{"compound": "Hf3Se2", "space_group": "I4/mmm, #139", "method": "vdW-DF-cx", "magnetic moment per atom [μB/atom]": 0.00}
{"compound": "Gd5Y3O12", "space_group": "I212121", "system": "(111) surface", "method": "r²SCAN", "surface energy γ [J m⁻²]": 1.03}
{"compound": "zincblende GaP", "space_group": "F-43m, #216", "system": "carriers: holes", "method": "PBEsol, with HSE06's band energies", "μh (best axis, full matrix elements) [cm²/(V s)]": 260, "hole weighted mobility μw (mobility × DOS mass^(3/2)) [cm²/(V s)]": 210, "τm (holes) [fs]": 72, "absolute value of the Seebeck coefficient S at p = 10¹⁸ cm⁻³ (p-type, same model) [μV K⁻¹]": 430, "percentage of hole resistivity due to acoustic phonon scattering (rounded to the nearest 5%) [%]": 30, "hole DOS effective mass from the HSE06 band structure [m₀]": 0.87}
{"compound": "FeAsO4", "space_group": "Imma, #74", "method": "r²SCAN+U", "magnetic moment per atom [μB/atom]": 0.00}
{"compound": "Ga5Ni2Y", "space_group": "Immm, #71", "system": "(1 1 0) slab, non-spin-polarized", "method": "r²SCAN", "vacuum work function [eV]": 3.74}
{"compound": "VMnCuO4", "space_group": "Cmcm, #63", "system": "start: r²SCAN", "method": "DFT (r²SCAN)", "Eg (r2SCAN starting point of G0W0) [eV]": 1.33}
{"compound": "BiSr4NTe", "space_group": "P4/nmm, #129", "method": "r²SCAN+rVV10", "ρ_calc [g/cm3]": 5.27, "decomposition energy (negative if stable) [meV per atom]": 32, "cohesive energy [eV per atom]": 3.85}
{"compound": "CaPb2UO6", "space_group": "P21/c", "method": "r²SCAN", "shear elastic modulus [GPa]": 36, "Young's modulus E [GPa]": 88}
{"compound": "ZnBaB2O5", "space_group": "C2, #5", "method": "HSE", "theoretical bandgap [eV]": 5.46}
{"compound": "Sc6S5", "space_group": "C2/m, #12", "method": "r²SCAN", "defect-free London length λL calculated with r2SCAN, including the spin-orbit correction if any [nm]": 94, "r2SCAN superconducting coherence length in the clean limit, including any spin-orbit correction [nm]": 2085, "λ⟨ω²⟩ (r2SCAN, with any SOC correction) [meV²]": 235, "logarithmic average phonon frequency ω_log in r2SCAN, including any spin-orbit correction [meV]": 21.6}
{"compound": "Au2PtLa", "space_group": "C2/c, #15", "method": "r²SCAN, harmonic", "highest zone-centre mode frequency from r²SCAN, neglecting LO–TO splitting [cm⁻¹]": 168, "frequency of the most unstable phonon mode from r2SCAN (negative, or 0 if all modes are stable) [cm⁻¹]": -20, "lowest Γ-point optical phonon frequency (r2SCAN, negative if imaginary) [cm⁻¹]": 24, "maximum phonon wavenumber at the r2SCAN level [cm⁻¹]": 168, "lowest r2SCAN vibrational frequency among modes that double the unit cell (negative for an imaginary mode) [cm⁻¹]": -20}
{"compound": "filled skutterudite Fe4SrSb12", "system": "non-spin-polarized", "method": "r²SCAN", "formation enthalpy [eV per atom]": -0.06}
{"compound": "InScTe3", "space_group": "R3m, #160", "method": "r²SCAN+rVV10", "shear elastic modulus [GPa]": 17, "Young's modulus E [GPa]": 42}
{"compound": "Sc2BiTe", "space_group": "P63/mmc", "method": "r²SCAN", "formation enthalpy [eV per atom]": -1.10}
{"compound": "Sn2CaAs2", "space_group": "R-3m, #166", "method": "r²SCAN+rVV10", "ρ_calc [g/cm3]": 5.47, "decomposition energy (negative if stable) [meV per atom]": -50, "cohesive energy [eV per atom]": 3.68, "total density of states (TDOS) at EF [per eV per atom]": 0.06}
{"compound": "chalcopyrite ZnSiAs2", "method": "derived from AMSET without the carriers' screening of phonons (r²SCAN's bands fitted to HSE06's, with spin-orbit coupling), and from the phonons' Boltzmann equation (r²SCAN+rVV10)", "ZT_max (n-type, T = 900 K, κph scaled from 300 K)": 0.668}
{"compound": "CuLi3F6", "space_group": "R-3, #148", "method": "r²SCAN", "bulk elastic modulus [GPa]": 60}
{"compound": "SrV2As2O8F2", "space_group": "P1, #1", "method": "r²SCAN+U", "ρ_calc [g/cm3]": 4.22, "decomposition energy (negative if stable) [meV per atom]": 36}
{"compound": "Ag3TeSe", "space_group": "R32, #155", "method": "r²SCAN", "bulk elastic modulus [GPa]": 52}
{"compound": "ZnInAlO4", "space_group": "Cmcm", "method": "r²SCAN", "frequency of the softest of the zone-centre optic and cell-doubling modes calculated with r2SCAN [cm⁻¹]": 67}
{"compound": "chalcopyrite SnMgAs2", "space_group": "I-42d, #122", "method": "HSEsol", "ε∞": 9.27, "lowest Γ-point optical vibrational wavenumber [cm⁻¹]": 65, "wavenumber of the highest vibrational mode at the Brillouin zone center with TO–LO splitting [cm⁻¹]": 311}
{"compound": "AgSrAs", "space_group": "P63/mmc, #194", "method": "r²SCAN", "theoretical Eg (direct) [eV]": 0.10}
{"compound": "CdBeGe2P4", "space_group": "I-4, #82", "system": "(1 1 0) slab", "method": "r²SCAN+rVV10", "surface energy γ [J m⁻²]": 1.00}
{"compound": "HfSiAs", "space_group": "P4/nmm, #129", "method": "r²SCAN", "shear elastic modulus [GPa]": 85, "Young's modulus E [GPa]": 210}